According to PBEsol, Fe4GeSi3 (#146) (remark: doubtful: it includes the strain energy of another functional's geometry) has a formation energy per atom of -0.5 eV per atom. At the MACE-MPA-0 (machine-learned potential) level, alpha-cristobalite silica shows a Debye temperature from elastic wave velocities of 555.2 K. Experimentally, it has a Debye temperature of 475 K (α-cristobalite, calorimetric, low-temperature limit, approximate).